DFT results

r²SCAN gives the Ti-S pair (Ti on Al's site and S off-centre on a vacant Al site) in Al (Fm-3m) (108-site supercell, 4.44 Å apart, on lattice sites 4.88 Å apart, sharing 2 host neighbours, S beside 5 Al) a change in the relaxation volume on pairing of -0.1 Å³, a largest displacement of a host atom of 0.20 Å, a Bader charge of Ti of 0.92 e, a shortest Ti-Al distance of 2.78 Å, a displacement of Ti off the lattice site of 0.04 Å and a Bader charge of S of -1.82 e.
RPBE at r2SCAN's lattice gives B on Si's site next to Si on N's site in beta-Si3N4 (P63/m) (charge +2, C1 symmetry, local vibrational mode: the 2nd highest of 2, in a phonon gap) (remark: its lab check passed, but had no case like this; may lie within the host's longitudinal optical band) a harmonic wavenumber of 771 cm-1.
r2SCAN+rVV10 gives a surface Ta atom (bonded to H and 10 Ta; level with the adsorbate-free surface's top heavy atom; one of 2 alike) beside reacted EtSH (split into C2H5S (on Ta) and H (on Ta)) on bare Ta(110) (coverage 0.81 per nm²) (remark: other products may be lower) a bond length Ta-H of 2.04 Å, a shortest bond length Ta-Ta of 2.78 Å and a longest bond length Ta-Ta of 3.35 Å.
r²SCAN predicts that a substitutional Mg impurity at the In site complexed with a substitutional F impurity at the O site (Mg$_\text{In}$–F$_\text{O}$) in bixbyite In$_{2}$O$_{3}$ (charge 0, on the In site with 6 O at 2.18 Å, atom: F with 1 Mg at 2.17 Å, 3 In at 2.23 to 2.40 Å and 3 O at 2.71 to 2.78 Å, part of the defect) has a Bader charge of F (ground state) of -0.83 e.
transition-state theory on r2SCAN+rVV10 predicts that the reaction Ru(dmbd)(CO)3 → Ru(dmbd)(CO)2* + CO* (Ru(dmbd)(CO)3 = tricarbonyl(2,3-dimethylbutadiene)ruthenium) on bare (111) face of platinum (1.07 nm² surface unit cell, gas-phase pressure of 10 Pa) (remark: this method missed its lab check on sticking probabilities; its electronic state is in doubt; the adsorbed molecule has a nearly broken bond) has a Arrhenius activation energy of the reaction from the adsorbed state (250 °C) of 0.12 eV, a log10 of the prefactor of the reaction from the adsorbed state in s⁻¹ (250 °C) of 12.9 and a log10 of the rate constant of the reaction from the adsorbed state in s⁻¹ (250 °C) of 11.8.
PBEsol on rescaled r2SCAN geometries predicts that fluorine trapped by the silicon vacancy in TiSi (#62) (F in 3-fold Ti coordination) (remark: not checked against measurements) has a binding energy of interstitial F to the vacancy (positive if they attract, without zero-point energy) of 3.42 eV and a binding energy of interstitial F to the vacancy (positive if they attract, with zero-point energy from r2SCAN) of 3.44 eV.
transition-state theory on ωB97M-V//r2SCAN+rVV10 gives MoO2Cl2 adsorbed on a full inhibitor layer of 1,2-ethanedithiol (bound by ethanedithiol + OH* → C2H5S2* + H2O; 2.7 per nm²), less one molecule per cell, on amorphous Al2O3 with 7.2 OH per nm² (1.11 nm² cell, gas at 10 Pa) (remark: not checked against measurements; one patch of a glass that a learned potential made; the slab has a lower form; with estimated vibrations) a log10 of the equilibrium fractional coverage by the intact molecule, ignoring reactions (400 °C) of -4.1.
optB88-vdW on rev-vdW-DF2 geometries predicts that an ordered monolayer of the carboxylic acid C7H6O2 (R-COOH → RCOO* + H*, R = phenyl, H* on a surface anion) on pristine m-ZrO$_{2}$($\bar{1}$11) (remark: not checked against measurements; a small difference, which magnifies errors) has a reaction energy per added molecule (on going from 2.25 to 4.51 per nm², negative if favourable) of -2.1 eV.